Simulation summary

amorphous SiO2 with 4.1 OH/nm², reaction O-[C4H12NSi]* + Mo(NMe2)4 → O-Mo(NMe2)3* + [C4H12NSi]NMe2 (Mo(NMe2)4 = tetrakis(dimethylamido)molybdenum) at a full inhibitor layer of bis(dimethylamino)dimethylsilane (bound by SiMe2(NMe2)2 + H* → SiC4H12N* + C2H7N; 2.1 per nm²), 1.45 nm² cell | r2SCAN+rVV10 (remark: not checked against measurements; its electronic state is in doubt; one patch of a glass that a learned potential made; the slab has a lower form) | reaction energy (from the separated reactants to the adsorbed products) 0.94 eV
amorphous Al2O3 with 7.2 OH per nm², reaction C4H7O2* + H2 → nPrCOOH + H* at a full inhibitor layer of butanoic acid (bound by nPrCOOH + OH* → C4H7O2* + H2O; 4.5 per nm²), 1.11 nm² cell | rev-vdW-DF2//r2SCAN+rVV10 (remark: r2SCAN+rVV10 missed its lab check on layers' densities and losses; one patch of a glass that a learned potential made; the reference surface relaxed to a lower form; the slab has a lower form) | reaction energy (from the separated reactants to the adsorbed products) 1.21 eV | reaction energy (from the separated reactants to the separated products) 1.97 eV | desorption energy of the gaseous product 0.76 eV
bare Co(0001), reaction C6H9* + H2O → hexyne + OH* at a full inhibitor layer of 3-hexyne (bound by hexyne → C6H9* + ½ H2; 3.4 per nm²), 1.47 nm² cell | rev-vdW-DF2//r2SCAN+rVV10 (remark: r2SCAN+rVV10 missed its lab check on layers' densities and losses) | reaction energy (from the separated reactants to the adsorbed products) -0.24 eV | reaction energy (from the separated reactants to the separated products) 1.06 eV | desorption energy of the gaseous product 1.30 eV
Ru(0001)-(2×2)-O (0.25 ML, hcp sites), reaction MoCl5 → MoCl4* + Cl* at a full inhibitor layer of (dimethylamino)trimethylsilane (bound by SiMe3(NMe2) → SiC3H9* + C2H6N*; 1.1 per nm²), less one molecule per cell,, 1.76 nm² cell | rev-vdW-DF2//r2SCAN+rVV10 (remark: not checked against measurements; other bonds change too) | reaction energy (from the separated reactants to the adsorbed products) -4.18 eV
monoclinic HfO2(-111) hydroxylated to 2.3 OH/nm² at terminal sites and 2.3 OH/nm² at bridging sites, reaction O-H* + MoF6 → O-MoF5* + HF (with that O pulled off the surface), 1.31 nm² cell | HSE06-D3(BJ)//r2SCAN+rVV10 (remark: not checked against measurements; the gaseous product is hardly bound there) | reaction energy (from the separated reactants to the adsorbed products) -2.25 eV
bare C54-TiSi2(001), reaction Hf(MeCp)2Me(OMe) → Hf(MeCp)2(OMe)* + Me* (Hf(MeCp)2Me(OMe) = methoxo(methyl)bis(methylcyclopentadienyl)hafnium), 1.57 nm² cell | optB88-vdW//r2SCAN+rVV10 (remark: not checked against measurements; its electronic state is in doubt; other bonds change too; the slab has a lower form) | reaction energy (from the separated reactants to the adsorbed products) -2.58 eV
bare W(110), reaction C4H11O3Si* + H2O → Si(nBu)(OH)3 + OH* at a full inhibitor layer of butyltrihydroxysilane (bound by Si(nBu)(OH)3 → SiC4H11O3* + ½ H2; 5.4 per nm²), 1.48 nm² cell | optB88-vdW//r2SCAN+rVV10 (remark: r2SCAN+rVV10 missed its lab check on layers' densities and losses; other bonds change too) | reaction energy (from the separated reactants to the separated products) 2.20 eV
adsorbate-free (010) face of NiSi (Miller indices referred to the Pnma cell with b shortest), reaction Ru(EtCp)2 → Ru(EtCp)* + EtCp* (Ru(EtCp)2 = bis(ethylcyclopentadienyl)ruthenium) at a full inhibitor layer of aniline (bound by aniline → C6H6N* + H*; 2.7 per nm²), less one molecule per cell,, 1.13 nm² cell | optB88-vdW//r2SCAN+rVV10 (remark: not checked against measurements; the slab has a lower form) | reaction energy (from the separated reactants to the adsorbed products) -1.73 eV
amorphous WO3 with 4.1 OH per nm² (a model of tungsten's native oxide), reaction Ru(chd)(CO)3 → Ru(chd)(CO)2* + CO (Ru(chd)(CO)3 = tricarbonyl(1,3-cyclohexadiene)ruthenium), 1.46 nm² cell | optB88-vdW//r2SCAN+rVV10 (remark: not checked against measurements; one patch of a glass that a learned potential made) | reaction energy (from the separated reactants to the adsorbed products) 0.23 eV | reaction energy (from the separated reactants to the separated products) 0.54 eV | desorption energy of the gaseous product 0.31 eV
TiN (100), bare, reaction [C7H6O]* + Ru(tmm)(CO)3 → [C7H6O]Ru(tmm)(CO)2* + CO (Ru(tmm)(CO)3 = tricarbonyl(trimethylenemethane)ruthenium) at a full inhibitor layer of benzaldehyde (bound by benzaldehyde → benzaldehyde*; 2.2 per nm²), less one molecule per cell,, 1.78 nm² cell | rev-vdW-DF2//r2SCAN+rVV10 (remark: not checked against measurements) | reaction energy (from the separated reactants to the adsorbed products) 0.51 eV
amorphous MoO3 with 4.1 OH per nm² (a model of molybdenum's native oxide), carrying the product of O-H* + Ru(tmm)(CO)3 → O-Ru(CO)3(tmm·H)*, reaction Ru(CO)3(tmm·H)* + H2 → RuH(CO)3(tmm·H)* + H* (with that H on an atom that held the fragment), 1.46 nm² cell | r2SCAN+rVV10 (remark: not checked against measurements; one patch of a glass that a learned potential made; the path was followed in a higher electronic state) | reaction energy (from the separated reactants to the adsorbed products) 0.51 eV
amorphous TiO2 with 4.1 OH/nm², reaction O-H* + Ru(dmpd)2 → O-Ru(dmpd)* + Hdmpd (Ru(dmpd)2 = bis(2,4-dimethylpentadienyl)ruthenium), 1.46 nm² cell | optB88-vdW//r2SCAN+rVV10 (remark: not checked against measurements; one patch of a glass that a learned potential made) | reaction energy (from the separated reactants to the separated products, with the surface annealed) 0.09 eV
wurtzite CoO(0001) with 5.7 bridging OH per nm² (a model of cobalt's native oxide), reaction Ru(cymene)(chd) → C16H21Ru* + H* (by C-H scission, and then H2O leaves to the gas, taking the surface's OH with it; Ru(cymene)(chd) = (1,3-cyclohexadiene)(p-cymene)ruthenium), 1.40 nm² cell | r2SCAN+rVV10 (remark: not checked against measurements) | reaction energy (from the separated reactants to the adsorbed products) -0.56 eV | reaction energy (from the separated reactants to the separated products) 0.61 eV | desorption energy of the gaseous product 1.18 eV
Cu(100)-c(2×2)-Cl (fourfold hollow sites), reaction Ru(tmm)(CO)3 → Ru(tmm)(CO)2* + CO* (and then CO leaves to the gas; Ru(tmm)(CO)3 = tricarbonyl(trimethylenemethane)ruthenium), 1.01 nm² cell | r2SCAN+rVV10 (remark: not checked against measurements) | reaction energy (from the separated reactants to the adsorbed products, with the surface annealed) 0.91 eV | reaction energy (from the separated reactants to the separated products, with the surface annealed) 1.74 eV | desorption energy of the gaseous product 0.83 eV
bare cubic TaN(100), distorted, reaction aniline → C6H6N* + H* (by C-H scission, on the surface's metal atoms), 1.54 nm² cell | r2SCAN+rVV10 (remark: not checked against measurements; a structure isn't fully relaxed; the ideal slab's distortion is peculiar to this cell) | reaction energy (from the separated reactants to the adsorbed products, with the surface annealed) -2.50 eV
clean Ir(111) surface, reaction Ru(EtCp)2 → Ru(EtCp)* + EtCp* (Ru(EtCp)2 = bis(ethylcyclopentadienyl)ruthenium) at a full inhibitor layer of aniline (bound by aniline → aniline*; 1.3 per nm²), 1.59 nm² cell | optB88-vdW//r2SCAN+rVV10 (remark: not checked against measurements) | reaction energy (from the separated reactants to the adsorbed products) -1.86 eV